Simulation summary

regular Hf atom (as a self-trapping site) near the interface of La-doped HfO2/SiO2 on Si(001), 0.7 Å from interface 2 (first SiO2/HfO2 interface), on the a-HfO2 side, 5 O in the site's coordination shell by HSE06 (remark: one site in one model; shallow levels aren't counted) → stable defect charge state q from VBM to CBM of Si 0.00 e
clean Si(111)-(2×2) adatom–rest-atom surface, surface Si atom (bonded to 4 Si; 1.0 Å below the adsorbate-free surface's top heavy atom) beside reacted AlMe2Cl (split into CH3AlCl (on Si) and CH3 (on Si)), surface concentration Γ = 0.65 nm⁻² by r2SCAN on r2SCAN+rVV10 geometries (remark: the real surface's full reconstruction is left out; other products may be lower) → Bader atomic charge q(Si) in the electronic ground state -0.04 e, Bader charge of Si with the core hole (hole charge included) -1.10 e
am-HfO2 with a surface OH concentration of 6.7 per nm², Si atom (bonded to O and 3 C) of intact adsorbed SiMe3(OH), surface concentration Γ = 0.84 nm⁻² by r2SCAN on r2SCAN+rVV10 geometries (remark: one small patch, and a learned potential made the glass) → Bader atomic charge q(Si) in the electronic ground state 2.90 e, Bader charge of Si with the core hole (hole charge included) 2.17 e, number of electrons gained by the adsorbate on core-hole formation from Bader analysis, which overestimates the charge transfer 0.11
the reaction HCOOH* → HCOO* + H* on Mo(321) precovered with 1.2 C6H6 per nm², 1.67 nm² cell by RPBE//rev-vdW-DF2 → barrier height from the adsorbed reactant to the transition state 0.92 eV, reverse barrier referenced to the products adsorbed separately 2.30 eV